DFT results

r2SCAN+D3(BJ) gives indium monotelluride (InTe) (space group R3̄m) (biaxially strained by -1.6% in the (0001) plane) a lattice parameter a of 4.255 Å, a lattice parameter c of 27.04 Å, a ρ_calc of 5.697 g/cm3, a ⟨dNN⟩ of 2.804 Å, a shortest Te–neighbor distance in the first coordination shell of 2.834 Å and a d_max from Te to its first coordination shell of 2.834 Å. In the lab, unstrained InTe (tetragonal, I4/mcm) shows a density of 6.29 g/cm³.
r2SCAN+D3(BJ) predicts that In4TeSe2S (space group Cm) (-4.5% biaxial strain in the (100) plane) has a lattice parameter a of 17.84 Å, a b of 3.880 Å, a lattice parameter c of 6.704 Å, a ρ_calc of 5.617 g/cm3, a ⟨dNN⟩ of 2.590 Å and a shortest Se–neighbor distance in the first coordination shell of 2.595 Å.
r2SCAN meta-GGA gives TiAuZnAl (space group Pmmm) a lattice parameter a of 3.878 Å, a b of 4.006 Å, a lattice parameter c of 4.012 Å, a ρ_calc of 8.983 g/cm3 and a ⟨dNN⟩ of 2.788 Å.
r2SCAN meta-GGA gives K₄ZnSb₂ (space group R3̄m) (biaxially strained by -1% in the (101̄0) plane) a lattice parameter a of 6.013 Å, a lattice parameter c of 28.53 Å, a ρ_calc of 2.616 g/cm3, a ⟨dNN⟩ of 3.089 Å, a shortest Zn–neighbor distance in the first coordination shell of 2.464 Å and a d_max from Zn to its first coordination shell of 2.464 Å.
HSE06+D3 predicts that argon (Ar) (space group Pm3̄n) (at 3 gigapascals) has a lattice parameter a of 6.180 Å, a ρ_calc of 2.249 g/cm3, a ⟨dNN⟩ of 3.181 Å, a shortest Ar–neighbor distance in the first coordination shell of 3.090 Å, a d_max from Ar to its first coordination shell of 3.784 Å and a relative volume change of -34.83 %. In experiments on Ar (fcc, Fm-3m) at ambient pressure, the density is 1.771 g/cm³ (0 K).
HSE06 hybrid DFT predicts that ScIn3GaN5 (space group R3m) (-2.25% biaxial strain in the (0001) plane) has a lattice parameter a of 3.365 Å, a lattice parameter c of 42.74 Å, a ρ_calc of 6.289 g/cm3, a ⟨dNN⟩ of 2.054 Å, a shortest In–neighbor distance in the first coordination shell of 2.108 Å and a d_max from In to its first coordination shell of 2.166 Å.
r2SCAN meta-GGA gives LaTiTaO6 (space group P-31c) a lattice parameter a of 5.216 Å, a lattice parameter c of 10.33 Å, a ρ_calc of 6.325 g/cm3 and a ⟨dNN⟩ of 2.019 Å.
r2SCAN meta-GGA predicts that RhZr2 (space group I4/mcm) has a lattice parameter a of 6.487 Å, a lattice parameter c of 5.678 Å, a ρ_calc of 7.933 g/cm3, a ⟨dNN⟩ of 2.799 Å and an average distance d_avg from Rh to the 10 nearest atoms of 2.807 Å. In the lab, it shows a = 6.494, c = 5.606 Å (CuAl2 type).
r2SCAN meta-GGA gives InSnSb (space group P6₃mc) (uniaxial strain ε = -2.4% along [0001]) a lattice parameter a of 4.343 Å, a lattice parameter c of 10.90 Å, a ρ_calc of 6.624 g/cm3, a ⟨dNN⟩ of 3.047 Å, a shortest In–neighbor distance in the first coordination shell of 3.117 Å and a d_max from In to its first coordination shell of 3.166 Å.
r2SCAN meta-GGA gives Ga₂Al₂P₃Sb (space group P3m1) a lattice parameter a of 3.970 Å, a lattice parameter c of 13.13 Å, a ρ_calc of 3.783 g/cm3 and a ⟨dNN⟩ of 2.401 Å.
r2SCAN meta-GGA predicts that Mg₂Zn₃O₅ (space group I4̄m2) (biaxially strained by -2% in the (001) plane) has a lattice parameter a of 3.164 Å, a lattice parameter c of 23.38 Å, a ρ_calc of 4.608 g/cm3, a ⟨dNN⟩ of 1.963 Å, a shortest Zn–neighbor distance in the first coordination shell of 1.970 Å and a d_max from Zn to its first coordination shell of 1.975 Å.
r2SCAN meta-GGA predicts that quartz (silica) (space group P3₂21) (biaxially strained by +1% in the (0001) plane) has a lattice parameter a of 4.969 Å, a lattice parameter c of 5.405 Å, a ρ_calc of 2.590 g/cm3, a ⟨dNN⟩ of 1.613 Å, a shortest O–neighbor distance in the first coordination shell of 1.613 Å and a d_max from O to its first coordination shell of 1.616 Å. In the lab, unstrained SiO2 (quartz (low), P3121) shows a density of 2.66 g/cm³ (X-ray density). In the lab, unstrained SiO2 (quartz, P3221) shows a = 4.91, c = 5.41 Å (powder, natural mineral in iron ore, XRD Rietveld refinement).
r2SCAN meta-GGA predicts that HfTe (space group P6̄m2) has a lattice parameter a of 3.751 Å, a lattice parameter c of 3.848 Å, a ρ_calc of 10.84 g/cm3, a ⟨dNN⟩ of 2.897 Å, a shortest Hf–neighbor distance in the first coordination shell of 2.897 Å and a d_max from Hf to its first coordination shell of 2.897 Å.
HSE06 hybrid DFT predicts that NaAsSe₂ (space group R3̄m) has a lattice parameter a of 3.892 Å, a lattice parameter c of 20.91 Å, a ρ_calc of 4.647 g/cm3 and a ⟨dNN⟩ of 2.774 Å.
r2SCAN meta-GGA predicts that Mg₄ZnSSeTe₃ (space group Cm) has a lattice parameter a of 14.47 Å, a b of 4.323 Å, a lattice parameter c of 10.65 Å, a ρ_calc of 3.786 g/cm3, a ⟨dNN⟩ of 2.571 Å and a conventional-cell β of 120.2 deg.
HSE06 hybrid DFT gives Mg₂Zn₃CdS₂Se₄ (space group P1) (biaxially strained by -3% in the (100) plane) a lattice parameter a of 6.813 Å, a b of 6.831 Å, a lattice parameter c of 6.851 Å, a ρ_calc of 4.428 g/cm3, a ⟨dNN⟩ of 2.394 Å and a shortest Mg–neighbor distance in the first coordination shell of 2.402 Å.